Computed values

r²SCAN molecular dynamics gives the recoil ejection of AlH from the surface of initially clean Al(111) with 1.2 H atoms added per nm² (kick along the outward normal to the group AlH as a whole, which has 9 Al-Al and 2 H-Al bonds to the surface and whose Al lies 0.86 Å below the highest atom, 0.83 nm² cell at 0 K, one trajectory after a recoil of 4.734 eV, the departing fragment being the kicked atoms with any ligands that hung on them, less any that have broken away) a force opposing the fragment's departure at 80.79 fs of 1.57 eV/Å, a force opposing the fragment's departure at 99.16 fs of 0.49 eV/Å and a force opposing the fragment's departure at 122.45 fs of 0.27 eV/Å.